Simulation summary

* TiPtCuAl in F-43m, neutral H_i, 32-atom cell: PBEsol density of states within about 0.4 eV of the Fermi level 0.364 states/eV per atom